the reactant complex of the gas-phase abstraction CrO2Cl2 + SiCl3 → CrO2Cl + SiCl4 (doublet) was studied in ωB97X-D3(BJ), where its Cr-Cl bond length (bond that breaks during the reaction) equals 2.10 Å, its Mayer bond order (MBO) of the Cr–Cl bond cleaved during the reaction equals 1.05, its d(Si–Cl) for the bond formed by the reaction equals 4.55 Å and its Mayer bond order of the new Si–Cl bond made by the reaction equals 0.00.